An O atom (bonded to 1 Ga and 2 Zn at 1.85 to 1.93 Å) in InGaZnO₄ (amorphous, quench rate = 3 K/ps) (non-defective cell, melt-quench realization 2) was studied in DFT (r2SCAN) (remark: such values missed their lab check; a learned potential made the glass), where its ¹⁷O quadrupole coupling constant (C_Q) equals 3.94 MHz and its EFG asymmetry parameter η equals 0.53.